Formula  System  Method  Remark  Hf 4f7/2 core-electron binding energy (CEBE) from the adsorbate-free substrate's vacuum level on a scale anchored to one measured line [eV]
monoclinic HfO2 (-111) surface after fluorination (18.3 × 10¹⁴ F atoms/cm²)  surface Hf atom (bonded to 3 O and 4 F, and to N of the adsorbate; 2.1 Å below the adsorbate-free surface's top heavy atom) beside intact adsorbed pyridine, at a coverage of 0.76/nm²  HSE06 ΔSCF on r2SCAN+rVV10 geometries  its lab check passed, but had no case like this; the surface is metastable, as it has a lower form; its calibration, in a metal, may not carry over; a bond of the surface opens; less sure for a transition metal in a compound  24.80